a single S adatom on Rh(110); PBEsol; nearest-neighbor Rh distance at the lowest-energy site 2.28 Å; adsorption height at the most stable site, measured from the clean surface's topmost atom 0.97 Å; q_Bader at the most stable adsorption site -0.37 e; absolute value of the Hirshfeld-projected spin moment on the adatom, most stable site 0.00 μB